Computed values

r2SCAN+rVV10 run on single Nb adatom at a close-packed step on vicinal Au(100) (remark: a lower site may have been missed; the adatom is metastable, as it's lower once it enters or rearranges the surface) finished: closest Au contact distance at the base of the step = 2.68 Å, QTAIM charge at the foot of the step = 1.27 e, absolute value of the Hirshfeld magnetic moment at the step's foot = 1.88 Bohr magnetons